compound & symmetry & method & result \\
\hline
Co3PtSi4 & R3 & r²SCAN, with independent particles & film's extinction coefficient k at 193 nm 2.69; film's refractive index n at 193 nm 2.62; thickness for an optical density of 3 at 193 nm 38 nm \\
wurtzite GaN & P63mc & r²SCAN with the gap of HSE06, with independent particles & film's extinction coefficient k at 193 nm 0.39; film's refractive index n at 193 nm 2.83 \\
PbHfO3 & R3c & r²SCAN+rVV10 with the gap of HSE06, with independent particles & film's extinction coefficient k at 193 nm 1.46; film's refractive index n at 193 nm 3.11 \\
Na4Ba3Ge2N6 & C2/m & r²SCAN with the gap of HSE06, with independent particles & film's extinction coefficient k at 193 nm 1.23; film's refractive index n at 193 nm 2.17 \\